When tetragonal HgAg2GeS4 [I-4] is calculated with r2SCAN+rVV10, the net magnetic moment μ is 0.0 Bohr magnetons per atom.